Simulation summary

Formula  Space group  System  experiment  Functional  Remark  Ionization energy [eV]
AuBa2N  R3m, #160  (11-20) surface plane, 7.9 Å thin film  -  BEEF-vdW  -  2.87
CaO4Sb  P-1, #2  (110) surface plane, 11.4 Å thin film  -  r²SCAN  -  6.49
α-Cl4Th  -  (001) surface plane, 12.8 Å thin film  -  HISS+SOC  -  9.88
ordered Mg0.4Cd0.2Zn0.4Se  I-4m2, #119  (100) surface plane, 8.2 Å thin film  -  HISS  -  6.70
HfZrS2Se2  Pm  sheet, 1 layer  -  HISS  doubtful  6.74
ordered Mg0.25Cd0.75Se0.25Te0.75  P3m1, #156  (11-20) surface plane, 6.8 Å thin film  -  DFT-LDA  -  5.73
CdSe  P42/mnm, #136  (100) surface plane, 11.1 Å thin film  CdSe (wurtzite, P63mc): ionisation energy = 6.62 eV (photothreshold)  r²SCAN  -  6.03
AsBaCaF  -  thin film exposing the (101) face, around 8 Å in thickness, indices relative to the ordered structure's axes  -  HSE  -  3.76
PtTeY2  R3m, #160  (11-20) surface plane, 6.2 Å thin film  -  HSE  -  3.28
HgS2SeZn2  R3m, #160  (11-20) surface plane, 9.8 Å thin film  -  HSE  -  6.01
Mo3S5Te  Cm  sheet, 2 layers  -  vdW-DF  doubtful  4.48
CsBr3  Pnma  (010) surface, 13.1 Å film  -  GGA-PBEsol  -  6.03
AcCsSSe  R3m, #160  (11-20) surface plane, 6.7 Å thin film  -  HSE  -  4.33
Na4GaI5  C2/m  (110) surface, 8.6 Å film  -  GGA-PBEsol  -  5.27
I4MoOTl  C2, #5  2D slab, number of layers: 2  -  r²SCAN  not the ground state  5.73
SbScTe  I4/mmm, #139  (100) surface plane, 4.1 Å thin film  -  r²SCAN  -  5.09
Cd2OSe  Cmc21  (100) surface, 7.5 Å film  -  GGA-PBEsol  -  5.95
Ca2MnO4  Pbam, #55  (010) surface plane, 4.6 Å thin film  -  r2SCAN+rVV10  -  4.28
ordered Ga0.5Al1.5NP  Cm, #8  (010) surface plane, 6.9 Å thin film  -  HSE  -  5.71
S3Sr  Aea2, #41  (100) surface plane, 16.9 Å thin film  -  HSE  -  5.03
Cu2S2SeSi  Imm2, #44  (010) surface plane, 22.0 Å thin film  -  r²SCAN  -  4.65
BrRhTe  C2/m, #12  2D slab, layer number N = 1  -  r2SCAN+D3(BJ)-ATM  -  5.66
In5GaSb6  C2  (100) surface, 6.8 Å film  -  TM  -  4.67
FeINaO6  P312, #149  (11-20) surface plane, 7.5 Å thin film  -  r²SCAN  -  7.17
ordered Hg0.75Zn0.25Se0.5Te0.5  R3m, #160  (11-20) surface plane, 8.8 Å thin film  -  GAM  -  5.13
LiBi3O4At2  Amm2  (110) surface, 5.9 Å film  -  r2SCAN+D3(BJ)  -  4.67
Li2O4W(IV)  -  (100) surface plane, 9.8 Å thin film  -  TASK  -  5.96
AsBa2GaSn  P21/m, #11  (100) surface plane, 15.0 Å thin film  -  HSE  -  3.05
AsPtSb  P213, #198  (001) surface plane, 12.4 Å thin film  -  N12-SX  -  4.90
Hf2S6Sn  -  2D slab  -  HISS  -  7.74
Cl2Cs2F4Rh  I4/mmm, #139  (100) surface plane, 3.5 Å thin film  -  HSE03  -  7.14
PbCd2Se3  C2/c  (010) surface, 6.2 Å film  -  GGA-PBEsol  -  4.47